First-principles data

## CsDyS<sub>4</sub> in P4/nbm, hole self-trapping
r2SCAN+rVV10 results
remark: no self-trapped carrier was found
trapping energy: 0.00 eV

## wurtzite AlSb in P6<sub>3</sub>mc, Ti<sub>Al</sub> center, at the chemical potential limit most favorable to the defect
r2SCAN+rVV10 with HSE06 band edges results
formation energy (E<sub>F</sub> = E<sub>g</sub>/2): 1.71 eV

## AlF<sub>3</sub> in P4/nmm, F<sub>i</sub> center
HSE06 results
ε(0/+1) − E<sub>v</sub>: 1.14 eV
E<sub>c</sub> − ε(0/+1): 8.88 eV
ε(-1/0) − E<sub>v</sub>: 3.62 eV
E<sub>c</sub> − ε(-1/0): 6.41 eV

## SrNb2O6 in P21/c, (012) surface, ending in 2 O over SrO2, from the bulk band edges
r2SCAN results
E<sub>vac</sub> − E<sub>CBM</sub>: 2.99 eV

## SrCaCo(PO<sub>4</sub>)<sub>2</sub> in P-1, (0 1 0) surface, terminated by O over O (out of PO), a half layer of O, P (out of PO) and Co
r2SCAN+U results
change in distance of the outermost O atoms from the slab midplane on relaxation: -0.51 Å

## Cu<sub>2</sub>CdSiTe<sub>2</sub>Se<sub>2</sub> in Fmm2, Mg<sub>Cu</sub> center, at the chemical potential limit most favorable to the defect
r2SCAN+rVV10 with HSE06 band edges results
formation energy (E<sub>F</sub> = E<sub>g</sub>/2): 1.05 eV

## CuV<sub>3</sub>O<sub>8</sub> in P-1, (0 0 1) surface, terminated by Cu over O, from the bulk band edges
HSE06 results
E<sub>vac</sub> − E<sub>CBM</sub>: 5.18 eV

## CuCo4GaS8 in F-43m, (110) surface, ending in half a plane of S over 2 Co, from the bulk band edges
HSE06 results
ionisation energy: 6.08 eV

## Ga<sub>2</sub>SnSe<sub>4</sub> in Cccm, (0 0 1) surface, terminated by a half layer of Sn over Se, from the bulk band edges
r2SCAN+rVV10 results
ionisation energy: 5.29 eV

## YAu<sub>3</sub>Si<sub>2</sub> in C2/m, (1 0 0) surface, terminated by Au over Y
r2SCAN results
electron work function: 3.86 eV

## Pb<sub>4</sub>Zr<sub>3</sub>TiO<sub>12</sub> in Cm, (0 1 0) surface, terminated by a half layer of Pb<sub>2</sub>Zr<sub>2</sub>O<sub>2</sub> over O
r2SCAN results
surface energy: 1.14 J/m2

## TiGeVO6 in P42nm, (100) surface, ending in 3 O over TiGeV, from the bulk band edges
r2SCAN+U results
E<sub>vac</sub> − E<sub>CBM</sub>: 5.73 eV

## wurtsalt ZnZrN2 in P3m1, Zn on N's site, site 1c at 2/3 1/3 0.19
HSE06 results
ε(-2/-1) − E<sub>v</sub>: 2.72 eV
E<sub>c</sub> − ε(-2/-1): 0.49 eV
ε(-3/-2) − E<sub>v</sub>: 3.00 eV
E<sub>c</sub> − ε(-3/-2): 0.21 eV

## Y3Se4 in C2/m, (100) surface, ending in half a plane of Y over 2 Se
r2SCAN+rVV10 results
mean in-plane tensile surface stress: -0.2 N/m

## RbNa2BO3 in Pmmn, interstitial Na, in the growth that favours it most
r2SCAN with HSE06 band edges results
formation energy in the +1 charge state with the Fermi level at the valence band maximum: -1.29 eV
formation energy in the 0 charge state with the Fermi level at the valence band maximum: 3.41 eV

## ordered zincblende InGaAs<sub>2</sub>, Mo<sub>i</sub> diffusion, q = +2, unpaired electrons: 2
RPA+ on r2SCAN's orbitals results
remark: The search reached its limit of time before it had tried every likely hop, so a lower path is likelier than usual; If the spin changes on the way, to 4 unpaired electrons, the barrier in r2SCAN could be as low as 0.62 eV; If the spin changes on the way, to 4 unpaired electrons, the barrier in HSE06 could be as low as 0.62 eV
activation energy for migration in the (0 0 1) plane: 1.07 eV